First-principles data

With HSE, we obtain for Cs3RbAu2P2 (Pm) (-1.5% biaxial strain in the (001) plane) a computed E_g^dir of 1.387 eV.

With r²SCAN+D3(BJ)-ATM, we obtain for AlAgSc2 (Cmcm, orthorhombic) a density of electronic states g(E) within roughly 0.2 eV on either side of the Fermi level of 0.627 states/eV per atom.

With LDA, we obtain for Hf2SnSSe5 (Cm) (+2% uniaxial strain along [010]) a computed band-gap energy of 0.00 eV.

Calculations on Al2GaN3 (P31m, trigonal) with GGA-PBEsol yield a lowest optical phonon frequency at Γ (imaginary shown as negative) of 189.3 cm-1, an average lattice thermal conductivity at 300 K of 118.3 W m⁻¹ K⁻¹, a κ_L (⊥ c, 300 K) of 123.7 W m⁻¹ K⁻¹, a κ_L along the c axis at 300 K of 107.6 W m⁻¹ K⁻¹ and a lattice thermal conductivity (κ_xx + κ_yy + κ_zz)/3 at 300 K with one isotope per element of 122.8 W m⁻¹ K⁻¹.

With LDA (VWN), we obtain for AlNi2Pd (P4/mmm, tetragonal) (at 2.5 gigapascals) a net spin moment of 0.12 μB/atom.

With PET-OMat-S (machine-learned potential), we obtain for Sc4Lu (I4/mmm, tetragonal) a Debye temperature (elastic) of 243.7 K.

With GGA-PBEsol, we obtain for AuPd2RhMg4 (R-3m, rhombohedral) (uniaxial strain ε = +2% along [0001]) (remark: without LO-TO splitting) an ω_max(Γ) of 299 cm-1.

Calculations on CaPdAlSi2 (I-4m2) with GGA-PBEsol yield a C33 of 214.9 GPa, a C44 of 64.20 GPa, a direction-averaged ω_p of 4.451 eV, a basal-plane Drude plasma energy ħω_p of 4.725 eV, a c-axis unscreened plasma energy of 3.846 eV and a ρ × λ (directional average) of 19.70 10⁻¹⁶ Ω m².

Calculations on LaCsTe2O8 (P-3m1, trigonal) with HSE yield a computed E_g^dir of 4.842 eV.

With PET-OMAD-S (machine-learned potential), we obtain for SnIr3Ti3Li3Si2 (Imm2, orthorhombic) (under biaxial strain of +2.25% in the (100) plane, other dimensions fixed) a strain energy of 15.37 meV atom⁻¹ and a direction-averaged in-plane stress σ_ip (positive for tension) of 7.534 GPa.

With HISS, we obtain for CaGeO3 perovskite (Pnma) (-2.25% biaxial strain in the (100) plane, other dimensions held) a computed E_g^dir of 5.633 eV.

With r²SCAN, we obtain for SnCd4Se5 (Imm2, orthorhombic) a cell volume per atom of 30.5 Å³ per atom.